Computed values

r2SCAN+rVV10 predicts that the band of the Hf-Cl stretch of Cl bonded to Hf (2 modes per cell) at the reacting site after the step O-H* + HfCl4 → O-HfCl3* + HCl on α-cristobalite SiO₂(101) with 2.4 trimethylsilyl-capped oxygen atoms and 2.4 OH groups per nm² (1.6 nm² supercell) (remark: not checked against measurements; one of several forms of this termination; the product may have lower forms; less sure, as it couples to atoms that were held) has an infrared intensity (per cell, field normal to the surface) of 1.0 km/mol.

PBEsol gives the band of the wag of SiH2 bonded to two Ge (one mode per cell) at the reacting site before the step SiH2* → SiH* + H* (bridging neighbouring atoms of two dimers in one row (Ge and Ge)) on otherwise bare Si(001)(2×1) capped by a single Ge layer (2.4 nm² supercell) (remark: not checked against measurements) an infrared intensity (per cell, field normal to the surface) of 0.2 km/mol.